DFT results

* Al8Cu4Yb in I4/mmm, No. 139: r2SCAN meta-GGA average QTAIM charge of Yb 1.26 e, average QTAIM charge of Cu -1.51 e, average QTAIM charge of Al 0.60 e
* EuI3Rb in Cmcm, No. 63: r2SCAN+rVV10 atomic volume 43.4 A^3/atom